formula	symmetry	system	method	remark	result
Mg2SeTe	I-42d	-1.5% biaxial strain in the (100) plane	DFT (r2SCAN)	-	E_strained − E_unstrained 1.889 meV/atom; average of the two in-plane principal stresses (tension taken as positive) -0.683 GPa
ScAuAg	I4mm	-2% uniaxial strain along [110]	PET-MAD-S 1.6 (machine-learned potential)	-	E_strained − E_unstrained 3.761 meV/atom; uniaxial stress (tension positive) -3.305 GPa
CdSrCs2Cl6	#225	+1.6% biaxial strain in (110), no Poisson relaxation	DFT (r2SCAN)	-	E_strained − E_unstrained 3.216 meV/atom; average of the two in-plane principal stresses (tension taken as positive) 0.951 GPa
Sn7Se2Te5	#12	[100], [010] shear strain component = +4.5%	DFT (r2SCAN)	-	E_strained − E_unstrained 10.01 meV/atom; stress in shear 2.304 GPa
α-Li2O	-	-4.5% biaxial strain in (110), no Poisson relaxation	PET-OMat-S (machine-learned potential)	-	E_strained − E_unstrained 23.45 meV/atom; average of the two in-plane principal stresses (tension taken as positive) -11.29 GPa
Ti3Mo2Si2C7	R3m	-1.5% biaxial strain in the (0001) plane	r2SCAN+rVV10	-	E_strained − E_unstrained 5.766 meV/atom; average of the two in-plane principal stresses (tension taken as positive) -5.194 GPa
chalcopyrite AlCuS2	-	+2% [001] uniaxial strain	DFT (PBEsol)	-	E_strained − E_unstrained 1.439 meV/atom; uniaxial stress (tension positive) 1.307 GPa
CaSiTeO6	#188	+3% [0001] uniaxial strain	AM05	-	E_strained − E_unstrained 4.318 meV/atom; uniaxial stress (tension positive) 4.150 GPa
W5Mo4	#164	[1-100], [0001] shear strain component = +4.5%	AM05	doubtful	E_strained − E_unstrained 15.75 meV/atom
β-BeO	-	+1.5% biaxial strain parallel to (110)	optPBE-vdW	-	E_strained − E_unstrained 4.448 meV/atom; average of the two in-plane principal stresses (tension taken as positive) 6.683 GPa
In3CuCo	#156	+1% biaxial strain parallel to (11-20)	SevenNet-0 (machine-learned potential)	-	E_strained − E_unstrained 1.116 meV/atom; average of the two in-plane principal stresses (tension taken as positive) 0.927 GPa
L12 Ni3Cr	-	+1% [001] uniaxial strain	MEAM (force field)	-	E_strained − E_unstrained 0.431 meV/atom; uniaxial stress (tension positive) 1.258 GPa
ordered Mg0.2Cd0.8S	#160	-2.4% biaxial strain parallel to (11-20)	PET-MAD-S 1.6 (machine-learned potential)	-	E_strained − E_unstrained 7.466 meV/atom; average of the two in-plane principal stresses (tension taken as positive) -1.969 GPa
ordered In0.5Ga0.5P0.5As0.5	#160	-1.5% biaxial strain parallel to (0001)	CHGNet 0.3.0 (machine-learned potential)	-	E_strained − E_unstrained 1.456 meV/atom; average of the two in-plane principal stresses (tension taken as positive) -0.712 GPa
beta-Ga2O3	-	+3% biaxial strain in (010), no Poisson relaxation	GFN1-xTB (tight binding)	-	E_strained − E_unstrained 16.52 meV/atom; average of the two in-plane principal stresses (tension taken as positive) 7.305 GPa
SnPb4S4Se	#166	-1% biaxial strain parallel to (0001)	PET-MAD-S 1.6 (machine-learned potential)	-	E_strained − E_unstrained 1.182 meV/atom; average of the two in-plane principal stresses (tension taken as positive) -0.700 GPa